Calculated properties

When Ir1 La2 Zn16 (R3m, No. 160) is calculated with DFT-r2SCAN, the mean Bader charge (La) is 1.42 e, the mean Bader charge (Ir) is -1.17 e and the mean Bader charge (Zn) is -0.10 e.
We ran DFT-r2SCAN on In1 Mg2 Sc3 (P4/mmm, No. 123) and found that its plasma frequency is 3.26 eV, its rms Fermi velocity is 3.39 ×10⁵ m/s, its resistivity times mean free path is 17.2 ×10⁻¹⁶ Ω m², its lowest plasma frequency is 2.95 eV, its highest plasma frequency is 3.40 eV and its resistivity times mean free path along best axis is 15.8 ×10⁻¹⁶ Ω m².
When Ca5MgAu6 (Immm) is calculated with DFT-r2SCAN, the volume is 22.5 Å³/atom.
We ran DFT-r2SCAN on YGa2Si (P4/mmm) and found that its mean Bader charge (Y) is 1.52 e, its mean Bader charge (Ga) is -0.34 e and its mean Bader charge (Si) is -0.85 e.
When NbPt9Zn2 (P4/mmm) is calculated with DFT-r2SCAN, the states at Fermi level with spin-orbit coupling is 0.67 per eV per atom and the cohesive energy with spin-orbit coupling is 5.14 eV/atom.
We ran r²SCAN+U shifted to the HSE06 gap on Co1 O5 Sb1 Sr1 (C2/c, No. 15) and found that its refractive index at long wavelengths is 1.95, its electronic permittivity is 3.81, its refractive index at 589 nm is 2.02, its birefringence at long wavelengths is 0.108, its birefringence at 589 nm is 0.127 and its Abbe number is 17.
When In1 Pt12 Sn3 (P4/mmm, No. 123) is calculated with DFT-r2SCAN, the absorption of a small sphere in water (400 to 700 nm) is 10 μm²/μm³ and the absorption of a small sphere in water (700 to 1350 nm) is 2.1 μm²/μm³.
We ran DFT-r2SCAN on Rh3 Sr3 Zn1 (Cmcm, No. 63) and found that its unscreened plasma energy of free electrons is 2.48 eV, its least unscreened plasma energy over polarisations is 1.75 eV, its lowest plasmon is 6.61 eV, its plasmonic quality −ε1/ε2 at 633 nm is 0.06, its sunlight absorbed by an opaque piece is 48 % and its daylight through a 10 nm film is 29 %.
When NbNiRuPt (Pmmm) is calculated with DFT-r2SCAN, the interband ε2 (0.5 eV) is 29, the interband ε2 (0.75 eV) is 31, the interband ε2 (1 eV) is 36, the interband ε2 (1.25 eV) is 49, the interband ε2 (1.5 eV) is 57 and the interband ε2 (2 eV) is 45.
We ran r²SCAN+rVV10 shifted to the HSE06 gap on Gd1 K1 Mn1 S3 (Cmcm, No. 63) and found that its onset of direct absorption at 1 per μm is 3.30 eV, its calculated onset above band gap is 0.27 eV, its onset of direct absorption at 10 per μm is 3.46 eV, its direct absorption at 589 nm is 0.00 per μm and its efficiency of an ideal solar cell 0.5 μm thick by direct absorption is 2.2 %.
We ran r²SCAN+U+rVV10 on Mn5VCl12 (C2/m) and found that its hole mass (along a) is 21 m_e and its hole mass (along b) is 21 m_e.
When beta-chromic arsenate is calculated with r²SCAN+U, the site moments (Cr) is 2.41 μB.
When C₆H₄Cl₂N₂NiS (Pmma, No. 51) is calculated with r²SCAN+rVV10 shifted to the HSE06 gap, the calculated onset above band gap is 0.85 eV, the onset of direct absorption at 10 per μm is 3.11 eV, the direct absorption at 589 nm is 0.00 per μm and the efficiency of an ideal solar cell 0.5 μm thick by direct absorption is 2.9 %.
We ran DFT-r2SCAN on Au4 Sn3 Zn2 (C2/m, No. 12) and found that its states at Fermi level with spin-orbit coupling is 0.34 per eV per atom.
We ran r²SCAN+U on F3 Mn2 O1 (Imma, No. 74) and found that its bulk over shear modulus is 3.03, its longitudinal sound speed is 6.57 km/s, its transverse sound speed is 3.14 km/s, its mean sound speed is 3.53 km/s, its Debye temperature is 460 K and its minimum lattice thermal conductivity is 1.4 W/(m K).
We ran r²SCAN+U on Cu1 Ni2 O4 (Fd3̄m, No. 227) and found that its states at the Fermi level is 0.63 per eV per atom.